Computed values

| Crystal | Space group | System | Method | Remark | Maximum zone-center phonon frequency (no LO-TO splitting) [cm-1] |
|---|---|---|---|---|---|
| In5GaAs3PSb2 | P1 | +2.4% biaxial strain in the (010) plane | DFT-PBEsol | without LO-TO splitting | 292 |